According to r2SCAN+rVV10, a single Al adatom on Al(111) has a distance to the closest Al atom at the transition state for the easiest surface hop of 2.61 Å, a height above the topmost atom of the clean surface at the saddle point of the lowest-barrier hop of 1.98 Å and an abs(ms) of the adatom from Hirshfeld partitioning, saddle point of the lowest-barrier hop of 0.00 Bohr magnetons.